Computed values

DFT (LDA) run on AgCu2PSe4 (100) surface in #121, 8.6 Å film finished: EA = 4.47 eV
DFT (PBEsol) run on ScZnIn (10-10) surface in #189, 19.7 Å film finished: surface energy γ = 1.26 J/m2
DFT (r2SCAN) run on InGa2AlAs4 in I-4, neutral Ga vacancy (site 1 of 2), 32-atom cell, from the pure elements finished: E_form = 3.84 eV
DFT (PBEsol) run on Fe5PtPd2Ni2 in P4mm, Co substituting for Fe (next to 4 Fe, 4 Ni and 4 Pd), 10% Co finished: cell parameter a = 2.612 angstrom, c-axis lattice parameter = 18.02 angstrom, avg. dopant–NN distance (12 neighbors) = 2.571 angstrom, change in average atomic volume = -0.384 %
PET-MAD-S 1.6 (machine-learned potential) run on TiW4 in I4/m, (110) surface, 10.0 Å film finished: surface energy γ = 4.06 J/m2
DFT (PBEsol) run on SrYAgSe3 in #12, neutral Se-on-Ag antisite (Se_{Ag}), 36-atom cell (remark: doubtful) finished: net spin magnetic moment per cell = 0.333 Bohr magnetons, highest spin magnetic moment among all atomic sites = 0.069 Bohr magnetons
DFT (LDA) run on La2Ni2GeSi in #99 finished: N(E) within ~0.4 eV of E_F = 0.820 states/eV per atom
hybrid DFT (HSE06) run on Ni4Al, (001) film, about 7 Å thick finished: calculated VBM–CBM gap = 0.00 eV
TM run on ordered Ta0.25Nb0.75N in #38 finished: calculated ε(lowest unoccupied) − ε(highest occupied) = 0.000 eV
hybrid DFT (HSE06) run on ordered Sr0.375Ca0.625 in #65 finished: N(E) within ~0.4 eV of E_F = 0.934 states/eV per atom
DFT (r2SCAN) run on ordered Hf0.75Zr0.25Co in #166, neutral missing Hf atom (V_{Hf}) (site 1 of 2), 32-atom cell finished: N(E) within ~0.4 eV of E_F = 0.425 states/eV per atom, spin polarization ratio near the Fermi energy = 58.96 %, net spin magnetic moment per cell = 12.99 Bohr magnetons, highest spin magnetic moment among all atomic sites = 1.416 Bohr magnetons
SG4 run on HfZr2B6 in #162, neutral missing B atom (V_{B}), 27-atom cell, from the pure elements (remark: doubtful: it includes the strain energy of another functional's geometry) finished: E_form = 3.75 eV
HISS run on Sc6RhAs2 in #157, Ti-for-Sc substitution (Ti_{Sc}) (12-fold site), 1 in 18 finished: N(E) within ~0.4 eV of E_F = 0.542 states/eV per atom
DFT (PBEsol) run on Ni5Hg in #65 finished: N(E) within ~0.4 eV of E_F = 1.493 states/eV per atom, spin polarization ratio near the Fermi energy = -50.30 %, Voigt–Reuss–Hill shear modulus = 72.53 GPa, Hill-averaged Young's modulus = 193.6 GPa, highest spin magnetic moment among all atomic sites = 0.527 Bohr magnetons, polycrystalline Poisson's ratio ν (Hill average) = 0.335
DFT (PBEsol) run on Co3PtNi3 in P63/m, (0001) surface, 4.1 Å film finished: surface energy γ = 2.22 J/m2
DFT (PBEsol) run on L10 CoPt in P4/mmm, Mn substituting for Co, 25% Mn finished: N(E) within ~0.4 eV of E_F = 1.108 states/eV per atom, spin polarization ratio near the Fermi energy = -31.18 %, net spin magnetic moment per cell = 10.12 Bohr magnetons, highest spin magnetic moment among all atomic sites = 3.296 Bohr magnetons
MVS run on Cd3PCl3 in #6 finished: calculated maximum bandgap in the neighbourhood of the Fermi energy = 2.117 eV, calculated ε(lowest unoccupied) − ε(highest occupied) = 2.117 eV [lab value: Cd3PCl3 (phase not stated): optical gap = 2.7 eV (UV-visible absorption)]
vdW-DF-C09 run on NbW8, (100) film, about 10 Å thick finished: vacuum work function = 3.82 eV
SOGGA run on V3CrMn in #15, Re-for-Mn substitution (Re_{Mn}), 1 in 6 finished: N(E) within ~0.4 eV of E_F = 0.807 states/eV per atom
r²SCAN+D3(BJ)-ATM run on MgRh2In in #123 finished: N(E) within ~0.4 eV of E_F = 0.329 states/eV per atom
vdW-DF2 run on Ta2PdSe6 in #12, Nb-for-Ta substitution (Nb_{Ta}), 1 in 6 finished: N(E) within ~0.4 eV of E_F = 0.182 states/eV per atom
rVV10 run on Mo2SSeTe2 in Cm, sheet, 1 layer (remark: doubtful) finished: hole effective mass m_h* harmonically averaged over directions = 1.375 m_e
WC run on In2Al (001) surface in #15, 13.3 Å film finished: N(E) within ~0.2 eV of E_F = 0.470 states/eV per atom
optB88-vdW run on CuInGa4Se8 in #111, neutral interstitial H atom (H_{i}), 28-atom cell, from the pure elements (remark: doubtful: it includes the strain energy of another functional's geometry) finished: E_form = 1.20 eV
r²SCAN+rVV10 run on Cu2In2SiS6 in #9, neutral missing In atom (V_{In}) (site 1 of 2), 44-atom cell, from the pure elements (remark: doubtful: it includes the strain energy of another functional's geometry) finished: E_form = 3.27 eV
DFT (r2SCAN) run on TiNb2Ru3 (110) surface in #123, 10.7 Å film finished: average distance from each atom to its closest neighbor = 2.638 angstrom, slab thickness d between the centres of the outermost atoms = 9.006 angstrom, shortest interatomic contact = 2.527 angstrom
r²SCAN+SOC run on Au5Cu (110) surface in #123, 4.0 Å film finished: surface energy γ = 1.22 J/m2
DFT (r2SCAN) run on ordered PbS0.5Se0.5 in #8, neutral missing Pb atom (V_{Pb}) (site 2 of 6), 36-atom cell finished: mean outward displacement of first-shell atoms from the defect site = 0.129 angstrom, maximum atomic displacement in the host lattice = 0.184 angstrom
HSE12 run on MgCdHg2Te4 in R3m finished: calculated direct band gap = 0.999 eV
DD-RSH-CAM run on K₂PbHgCl₆ in R3, rubidium on the potassium site (site 2 of 2), 1 out of 6 finished: calculated maximum bandgap in the neighbourhood of the Fermi energy = 4.053 eV, calculated ε(lowest unoccupied) − ε(highest occupied) = 4.053 eV
DFT (r2SCAN) run on Sr2Zn3InAl4 in #21 finished: N(E) within ~0.4 eV of E_F = 0.303 states/eV per atom
DFT (r2SCAN) run on CsLaTe2 (11-20) surface in #160, 11.7 Å film finished: surface energy γ = 0.43 J/m2